First-principles data

[mBJ] ordered Ga0.5Al1.5S3 (Cm, monoclinic) (remark: doubtful): hole eff. mass (directional harmonic avg.) = 0.746 m_e
[LDA] LiLa4AuO8 (Cmmm, orthorhombic): hole eff. mass (directional harmonic avg.) = 1.075 m_e
[LDA] ordered Sn0.5Si0.5O2 (I41md, tetragonal): hole eff. mass (directional harmonic avg.) = 1.332 m_e, shear modulus (VRH average) = 103.9 GPa, Young's modulus (Voigt–Reuss–Hill average) = 271.6 GPa, C11 = 449.6 GPa, C12 = 20.52 GPa, C13 = 167.5 GPa
[PBEsol+U] In6TeO12 (R-3, rhombohedral) (remark: doubtful): hole eff. mass (directional harmonic avg.) = 1.591 m_e
[LDA] PbGa2O4 (Cc), -0.75% biaxial strain in the (001) plane (remark: doubtful): hole eff. mass (directional harmonic avg.) = 2.102 m_e
[PBE+D3] La2LuAlO6 (C2/m, monoclinic), +1.6% uniaxial strain along [001]: hole eff. mass (directional harmonic avg.) = 1.365 m_e, energy difference ΔE with respect to the unstrained lattice = 2.708 meV atom⁻¹, σ (uniaxial, tension positive) = 4.123 GPa
[PBE] ordered Na3.5Li0.5B2O5 (P1, triclinic), +2% biaxial strain in the (001) plane (remark: doubtful): hole eff. mass (directional harmonic avg.) = 6.309 m_e
[LDA] ordered Cd0.5Zn0.5Te (P-4m2, tetragonal), -3% biaxial strain in the (001) plane: hole eff. mass (directional harmonic avg.) = 0.110 m_e
[r²SCAN] Mg4GeBr4 (P-43m, cubic): hole eff. mass (directional harmonic avg.) = 0.407 m_e
[PBE+D3(BJ)] Zr2Se3S (Cm), +1% biaxial strain in the (100) plane (remark: doubtful: the gap is so narrow that the bands may be inverted): hole eff. mass (directional harmonic avg.) = 0.401 m_e
[PBE] ScAlO3 (R32) (remark: doubtful): hole eff. mass (directional harmonic avg.) = 1.739 m_e
[PBEsol+D3(BJ)] orthorhombic silicon(IV) selenide, -1.5% biaxial strain in the (100) plane: hole eff. mass (directional harmonic avg.) = 1.268 m_e